Simulation summary

| compound | symmetry | method | ⟨q_Bader⟩(Sr) [e] | ⟨q_Bader⟩(Nb) [e] | ⟨q_Bader⟩(O) [e] | ⟨q_Bader⟩(N) [e] |
|---|---|---|---|---|---|---|
| Sr10Nb5O14N5 | C2/m, no. 12 | r2SCAN meta-GGA | 1.57 | 2.47 | -1.40 | -1.69 |